Calculated properties

Calculations on the transition state for H penetration into the Ru(10-11) surface (θ_H = 10.6 nm⁻² (7 atoms/cell), least-bound adatom between its lowest on-surface minimum and its lowest subsurface minimum at depth ≤ 2.15 Å, rest of the adlayer still adsorbed) with rev-vdW-DF2 (remark: the saddle leads to a state with another adatom moved) yield a lower frequency of the two H modes orthogonal to the reaction coordinate in a rigid host of 1673 cm⁻¹ and a higher of the two H vibrational frequencies perpendicular to the path (host atoms fixed) of 1915 cm⁻¹.
With r2SCAN, we obtain for an added hydrogen atom in amorphous Ta<sub>50</sub>Si<sub>20</sub>N<sub>30</sub> (in one cell, at the most stable site, with nearby atoms Ta 1.85, Ta 1.85, N 2.41 Å away) (remark: a learned potential made the glass) a ν<sub>min</sub> of the three H modes (host fixed) of 621 cm⁻¹, a frozen-host H vibrational frequency ν<sub>2</sub> (second of three in ascending order) of 1303 cm⁻¹ and a highest of the three normal-mode frequencies of hydrogen in a rigid host of 1731 cm⁻¹.